| Crystal | Case | Functional | Remark | Log10 of the prefactor of the reaction from the adsorbed state in s⁻¹ (250 °C) | Log10 of the rate constant of the reaction from the adsorbed state in s⁻¹ (250 °C) |
|---|---|---|---|---|---|
| methylated amorphous SiO2 with 2.8 Si-CH3/nm² and 1.4 OH/nm² (model of SiOCH) | reaction O-H* + HfCp2Me2 → O-Hf(C5H5)Me2* + CpH (HfCp2Me2 = bis(cyclopentadienyl)dimethylhafnium), in-plane cell area 1.45 nm², pressure of the gas 10 Pa | transition-state theory on r2SCAN+rVV10 | this method missed its lab check on sticking probabilities; one patch of a glass that a learned potential made; the slab may have a lower form; with estimated vibrations | 11.1 | 0.6 |
| W(110) (clean surface) | reaction [C3H7O]* + Hf(NMe2)4 → NMe2* + [C3H7O]Hf(NMe2)3 (Hf(NMe2)4 = tetrakis(dimethylamido)hafnium) at a full inhibitor layer of isopropanol (bound by iPrOH → C3H7O* + ½ H2; 4.0 per nm²), in-plane cell area 1.48 nm², pressure of the gas 10 Pa | transition-state theory on r2SCAN+rVV10 | not checked against measurements; a structure isn't fully relaxed; from a constrained structure, not a true saddle; includes a rearrangement of the surface; the top may be a constrained point on the way into the layer; with estimated vibrations | 8.5 | -14.5 |
| bare Ru(0001) | reaction [C5H6O2]H* + HfCp(OMe)3 → [C5H6O2]Hf(C5H5)(OMe)2* + MeOH (HfCp(OMe)3 = (cyclopentadienyl)trimethoxohafnium) at a full inhibitor layer of acetylacetone (enol) (bound by Hacac → C5H7O2* + ½ H2; 2.5 per nm²), 1.57 nm² cell, gas at 10 Pa | transition-state theory on r2SCAN+rVV10 | not checked against measurements; with estimated vibrations | 8.4 | 0.4 |
| amorphous Si3N4 with surface densities of 4.3 NH2 and 4.3 NH per nm² | reaction N-H* + Mo(PhEt)2 → N-Mo(PhEt)(PhEt·H)* (Mo(PhEt)2 = bis(ethylbenzene)molybdenum), in-plane cell area 1.16 nm², pressure of the gas 10 Pa | transition-state theory on r2SCAN+rVV10 | this method missed its lab check on sticking probabilities; a lower path may exist; crowded by its periodic images; its edge-sharing tetrahedra may be unusually reactive; one patch of a glass that a learned potential made; the slab has a lower form; with estimated vibrations | 11.1 | -7.1 |